First-principles data

Formula; Space group; Functional; Calculated band gap [eV]
CdZnSi2P4; I-4; an optimally tuned hybrid with spin-orbit coupling; 2.20